Simulation summary

monoclinic LiNbMoO₆ (Pc) by r2SCAN → ρ 4.53 g/cm³, energy above the lowest-energy combination of other phases 44 meV per atom, cohesive energy 5.86 eV atom⁻¹
cubic Cs₂HgMnCl₆ (Fm3̄m) by r²SCAN+U+rVV10 → total magnetic moment per atom 0.00 μB per atom
hexagonal WRu₂B₅ (P6̄m2) by r2SCAN → ρ 9.70 g/cm³, energy above the lowest-energy combination of other phases 40 meV per atom, cohesive energy 6.76 eV atom⁻¹, D(EF) 0.31 per eV per atom
fcc Ga by r²SCAN+rVV10 → heat of formation 0.12 eV atom⁻¹
LaAgCdP2 (P3m1) by r2SCAN → heat of formation -0.84 eV atom⁻¹
Na2Ca2N (P-3m1) by r2SCAN → heat of formation -0.53 eV atom⁻¹
tetragonal CaZnN (P4/nmm) by r2SCAN → mean atomic volume 15.6 Å3/atom
orthorhombic KTbCr₂O₈ (P2₁2₁2₁) by r²SCAN, of the electrons alone, at long wavelengths → refractive index 1.861, Δn 0.062
half-Heusler MgNiBi by r2SCAN → electrical resistivity due to phonon scattering at 300 K in the direction of highest conductivity, calculated with r²SCAN 10.03 μΩ·cm, ratio of the largest to the smallest principal resistivity calculated with r2SCAN 1, ρph(77 K) from Ziman's formula with r2SCAN 1.67 μΩ·cm, r2SCAN phonon-limited TCR at 300 K 0.36 % per K, τ_Drude (300 K, r2SCAN) 15.1 fs, intraband plasma energy at the r2SCAN level 5.69 eV
Ti2Mo3S10 (P3m1) by r2SCAN → mean atomic volume 19.3 Å3/atom
CaGa2O4 (Fd-3m) by HSE06 → theoretical lowest direct bandgap 4.60 eV, ρ 4.94 g/cm³, energy above the lowest-energy combination of other phases 102 meV per atom
monoclinic AuPO₄ (C2/c) by r²SCAN+rVV10 → total magnetic moment per atom 0.00 μB per atom
monoclinic RbLiSnO₂ (C2/m) by rev-vdW-DF2 → total magnetic moment per atom 0.00 μB per atom
CaMgIn2 (Fm-3m), wavelength: 555, thickness: 10 by PBEsol, for the best-conducting or the mean polarisation → lowest plasmon excitation energy (polarization-averaged or polarized along the best-conducting direction) 11.38 eV
tetragonal Hf₂GaSbPo₂ (P4̄m2) by r2SCAN → heat of formation -0.53 eV atom⁻¹
rhombohedral Pd₂SnTe₃Se₃ (R3) by r²SCAN+rVV10 → heat of formation -0.31 eV atom⁻¹
rhombohedral RbAgNb₂O₆ (R3m) by r2SCAN → heat of formation -2.37 eV atom⁻¹
AuCl (Cmme) by r²SCAN+rVV10 → heat of formation -0.30 eV atom⁻¹ [observed: AuCl (I41/amd): formation enthalpy -0.18 eV/atom (298.15 K)]
monoclinic NaCaBO₃ (C2/m) by r²SCAN, of the electrons alone, at long wavelengths → refractive index 1.643, Δn 0.073
orthorhombic KCaI₃ (Pnma) by r²SCAN+rVV10, averaged at 300 K → average effective mass of holes 2.08 m_0
orthorhombic Rb₂ZrS₃ (Cmcm) by r²SCAN+rVV10 → heat of formation -1.74 eV atom⁻¹
orthorhombic HgZnI₄ (Pban) by r2SCAN → electron DOS mass 0.26 m_0, effective electron mass mn* in the direction of lowest mass 0.23 m_0, effective electron mass mn* in the direction of largest mass 0.35 m_0, vertical energy gap from the conduction band edge to the next band up 0.66 eV, valence-band DOS effective mass 2.36 m_0, lowest hole effective mass in any crystal direction 1.00 m_0
1T-NbS₂ (P3̄m1) by r2SCAN → heat of formation -1.17 eV atom⁻¹ [observed: NbS2 (phase not stated): formation enthalpy -356 kJ/mol (298.15 K)]
tetragonal NaLiS (P4/nmm) by r2SCAN → high-frequency dielectric constant 3.61, lowest zone-centre optical mode frequency 140 1/cm, highest zone-centre vibrational frequency including the LO shift 482 1/cm, lowest IR-active phonon frequency 142 1/cm, zero-frequency birefringence 0.31
Ag3Ir(CN)6 (Cm) by r2SCAN (remark: without LO-TO splitting) → highest-frequency Γ mode without LO–TO splitting 2301 1/cm
Hg2SnSe4 (Pmn21) by HSE06 → theoretical lowest direct bandgap 1.22 eV, ρ 6.61 g/cm³, energy above the lowest-energy combination of other phases 6 meV per atom [observed: Hg2SnSe4 (thiogallate (defect chalcopyrite), I-4): density 7.13 g/cm³ (calculated from lattice parameters, X-ray)]
monoclinic NaLi₃(BF₄)₄ (P2/m) by PBEsol → ρ 2.43 g/cm³
α-PdCl₂ by strained cells' levels (r²SCAN, without spin-orbit coupling) → hole deformation potential 1.0 eV
trigonal CuScSe₂ (P3m1) by r2SCAN → mean atomic volume 20.9 Å3/atom
trigonal Ti₃SnC₂ (P3̄m1) by phonons alone in PBEsol, at 300 K → electron mean free path at 300 K 9.1 nm
orthorhombic CaSnI₄ (Pmm2) by r2SCAN → electron DOS mass 1.16 m_0, effective electron mass mn* in the direction of lowest mass 0.10 m_0, effective electron mass mn* in the direction of largest mass 26.21 m_0, vertical energy gap from the conduction band edge to the next band up 1.33 eV, valence-band DOS effective mass 0.97 m_0, lowest hole effective mass in any crystal direction 0.39 m_0
monoclinic Na₂Lu₂B₂TeO₁₀ (P2₁/c) by r²SCAN with independent particles and HSE06's gap, where absorption reaches 1 per μm (remark: 0.45 eV above the gap) → threshold energy hν for an absorption coefficient of 1 per micron 5.48 eV